First-principles data

- ScPtAl (space group Pnma): r2SCAN mean vibrational wavenumber of the Sc sublattice 191 1/cm, mean vibrational wavenumber of the Pt sublattice 100 1/cm, mean vibrational wavenumber of the Al sublattice 281 1/cm
- α-Gd2S3: r2SCAN mean vibrational wavenumber of the Gd sublattice 106 1/cm, mean vibrational wavenumber of the S sublattice 231 1/cm
- orthorhombic Ni3(AsO4)2: r2SCAN+U mean vibrational wavenumber of the Ni sublattice 225 1/cm, mean vibrational wavenumber of the As sublattice 329 1/cm, mean vibrational wavenumber of the O sublattice 484 1/cm
- LiGaSi (space group F-43m): r2SCAN mean vibrational wavenumber of the Li sublattice 321 1/cm, mean vibrational wavenumber of the Ga sublattice 164 1/cm, mean vibrational wavenumber of the Si sublattice 282 1/cm
- Zr2FePtSb2 (space group I-42d): r2SCAN mean vibrational wavenumber of the Zr sublattice 182 1/cm, mean vibrational wavenumber of the Fe sublattice 223 1/cm, mean vibrational wavenumber of the Pt sublattice 120 1/cm, mean vibrational wavenumber of the Sb sublattice 152 1/cm
- SrCa5Se6 (space group C2/m): r2SCAN+rVV10 mean vibrational wavenumber of the Sr sublattice 129 1/cm, mean vibrational wavenumber of the Ca sublattice 175 1/cm, mean vibrational wavenumber of the Se sublattice 129 1/cm
- Ba4FeTi2O10 (space group Cmce): r2SCAN+U mean vibrational wavenumber of the Ba sublattice 101 1/cm, mean vibrational wavenumber of the Fe sublattice 339 1/cm, mean vibrational wavenumber of the Ti sublattice 330 1/cm, mean vibrational wavenumber of the O sublattice 386 1/cm
- Zn3As2O6 (space group P21/c): r2SCAN mean vibrational wavenumber of the Zn sublattice 183 1/cm, mean vibrational wavenumber of the As sublattice 241 1/cm, mean vibrational wavenumber of the O sublattice 444 1/cm